Calculated properties

Compound & Symmetry & System & Method & Remark & Result \\
\hline
BiSbSc$_{2}$ & P6$_{3}$/mmc, #194 & pressure: 1 GPa & DFT-PBEsol & - & lowest Γ-point phonon frequency excluding acoustic modes (imaginary reported as negative) 59.34 cm^-1 \\
Ga3AlP2As2 & P3m1 & +0.8% uniaxial strain along [1-100] & DFT-r2SCAN & - & lowest Γ-point phonon frequency excluding acoustic modes (imaginary reported as negative) 53.75 cm^-1; average electronic part of the relative permittivity 9.519; n$_{∞}$ (orientational average) 3.085 \\
3R-gallium selenide & - & uniaxial [11$\bar{2}$0] strain of +0.8% & PET-MAD-S 1.6+D3(BJ) (machine-learned potential) & - & lowest Γ-point phonon frequency excluding acoustic modes (imaginary reported as negative) 57.61 cm^-1 \\
As$_{2}$BaCrNi & I$\bar{4}$m2, #119 & under biaxial strain of +3.6% in the (100) plane, other dimensions fixed & DFT-r2SCAN & doubtful & lowest Γ-point phonon frequency excluding acoustic modes (imaginary reported as negative) 65.66 cm^-1 \\
C$_{2}$CuGeHf$_{4}$ & P$\bar{6}$m2, #187 & - & PET-OMAD-S (machine-learned potential) & - & lowest Γ-point phonon frequency excluding acoustic modes (imaginary reported as negative) 46.14 cm^-1 \\
AgBHg$_{2}$S$_{2}$Se$_{2}$ & Pmn2$_{1}$, #31 & - & DFT-r2SCAN & - & lowest Γ-point phonon frequency excluding acoustic modes (imaginary reported as negative) 10.04 cm^-1 \\
In2Ga5N4As3 & Cm & - & DFT-r2SCAN & - & lowest Γ-point phonon frequency excluding acoustic modes (imaginary reported as negative) 57.02 cm^-1 \\
TeS$_{2}$ (tellurium disulfide) & R$\bar{3}$m, #166 & uniaxial [11$\bar{2}$0] strain of +1.2% & rev-vdW-DF2 & - & lowest Γ-point phonon frequency excluding acoustic modes (imaginary reported as negative) 82.74 cm^-1 \\
B$_{2}$LuO$_{6}$Sc & R$\bar{3}$, #148 & uniaxial [0001] strain of -1% & DFT-HSE06 & - & lowest Γ-point phonon frequency excluding acoustic modes (imaginary reported as negative) 138.1 cm^-1 \\
Ba$_{2}$GeO$_{4}$ (barium orthogermanate) & I4/mmm, #139 & uniaxial [001] strain of -1% & DFT-r2SCAN & - & lowest Γ-point phonon frequency excluding acoustic modes (imaginary reported as negative) 105.2 cm^-1 \\
Ge$_{2}$NiPd$_{2}$Ru & P$\bar{4}$m2, #115 & - & DFT-PBEsol & - & lowest Γ-point phonon frequency excluding acoustic modes (imaginary reported as negative) 81.67 cm^-1; 300 K lattice-scattering resistivity in the basal plane 61.29 micro-ohm cm; c-axis ρ$_{e}$-ph at 300 K 87.24 micro-ohm cm; dimensionless electron–phonon coupling λ$_{el}$-ph 0.895; mean free path l$_{e}$ of conduction electrons at 300 K 2.093 nm \\
Ru$_{7}$Ti & Fm$\bar{3}$m, #225 & - & MACE-MPA-0 (machine-learned potential) & - & lowest Γ-point phonon frequency excluding acoustic modes (imaginary reported as negative) 35.20 cm^-1 \\
infinite-layer CaCuO$_{2}$ & - & uniaxial [110] strain of -0.75% & PET-MAD-S 1.6 (machine-learned potential) & - & lowest Γ-point phonon frequency excluding acoustic modes (imaginary reported as negative) 112.6 cm^-1 \\
AuBiF$_{6}$ & Fm$\bar{3}$m, #225 & - & DFT-HSE06 & doubtful: a missing or small moment may come from starting with too little spin, or none & lowest Γ-point phonon frequency excluding acoustic modes (imaginary reported as negative) -693.1 cm^-1 \\
Ta2W4Mo & R-3m & -0.8% uniaxial strain along [0001] & DFT-r2SCAN & - & lowest Γ-point phonon frequency excluding acoustic modes (imaginary reported as negative) 135.8 cm^-1 \\
Ba$_{2}$Br$_{2}$CaClSb & P4/mmm, #123 & - & HISS & - & lowest Γ-point phonon frequency excluding acoustic modes (imaginary reported as negative) -62.77 cm^-1 \\